Compound; Space group; System; Theory; Remark; Result
Cs2Pd2CoS4; Fmmm; neutral O interstitial, 36-atom cell; DFT-PBEsol; -; "M_tot per cell 4 Bohr magnetons; largest atomic spin magnetic moment 0.974 Bohr magnetons"
Sr₂CaPd₃Sb₄; P4̄m2, no. 115; neutral Sr vacancy, 30-atom cell, chemical potentials of the pure elements; hybrid DFT (HSE06); doubtful: it includes the strain energy of another functional's geometry; formation energy E_f 3.28 eV
Hf₄CrN₃; P6₃/mmc, no. 194; Ti atom occupying a Hf lattice site (3-fold site), with 12.5% titanium; DFT (r2SCAN); -; "electronic density of states near the Fermi level (within about 0.4 eV) 0.392 states/eV per atom; degree of spin polarisation around EF 25.30 %; M_tot per cell 5.755 Bohr magnetons; largest atomic spin magnetic moment 3.177 Bohr magnetons"
Hf2NiGe2; C2/m; (010) surface, 7.8 Å film; DFT (LDA); -; electronic density of states near the Fermi level (within about 0.2 eV) 0.783 states/eV per atom